BaLaTe2 [R-3m], under biaxial strain of +1% in the (0001) plane; DFT-PBEsol; N(E) within ~0.2 eV of EF: 0.508 states/eV per atom; ⟨vF⟩: 5.232 10⁵ m/s; energy relative to the unstrained structure: 1.216 meV per atom; mean in-plane stress (negative in compression): 0.521 GPa
InGaN2 [R-3m], under 6 GPa; DFT-r2SCAN (remark: doubtful: the pseudopotential, basis or grid may have caused an error); lowest zone-centre optic mode frequency (negative when imaginary): 132.6 1/cm
MnPd2 [C2/m]; BEEF-vdW (remark: not the ground state); magnetic moment per atom: 1.53 Bohr magnetons per atom
ZrRuZn2 [P4/mmm]; DFT-PBEsol; N(E) within ~0.2 eV of EF: 0.581 states/eV per atom; ⟨vF⟩: 4.841 10⁵ m/s; GH: 41.26 GPa; polycrystalline Young's modulus (Hill): 113.5 GPa; single-crystal elastic constant C11: 198.4 GPa; single-crystal elastic constant C12: 177.0 GPa
ZnTlAlSeTe3 [P1]; DD-RSH-CAM; theoretical smallest direct gap: 1.360 eV
L12-ordered Ni3Co, under biaxial strain of +2.4% in the (001) plane; DFT-r2SCAN; longest Co bond length in the first coordination shell: 2.526 Å
LiO [C2/m], under uniaxial strain of -3.6% in the [010] direction; SCAN; energy relative to the unstrained structure: 3.514 meV per atom; tension-positive uniaxial stress: -3.348 GPa
Sr2B2S5 [P1]; DFT-r2SCAN; static k value: 7.3
KNaSn2Cl6 [R3]; SG4; theoretical energy gap: 3.24 eV
MgCd2ZnO4 [R3m]; DFT-r2SCAN; formation energy: -1.65 eV per atom
LaAlSeS [Pm]; DFT-HSE06; volume per atom: 23.6 Å3/atom
ZrTa2Hf3 [P4/mmm]; DFT-HSE06; formation energy: 0.24 eV per atom
MgZnGeO4 [Cmc21]; DFT-r2SCAN; avg. distance from Zn to its 4 NNs: 2.073 Å
SrCaBiSbO6 [R3]; SevenNet-0 (machine-learned potential) (remark: doubtful: the cell and its end members may not have kept one structure); ΔE_mix vs. R3 Ca2BiSbO6 and R3 Sr2BiSbO6: 13.99 meV per atom
tetragonal SrZrO3 [I4/mcm]; SevenNet-l3i5 (machine-learned potential); formation energy: -3.23 eV per atom; vs lab value: SrZrO3 (Pnma): formation enthalpy -422.6 kcal/mol (298 K)
rhombohedral Sb [R-3m]; v2-sregTM; N(E) within ~0.2 eV of EF: 0.063 states/eV per atom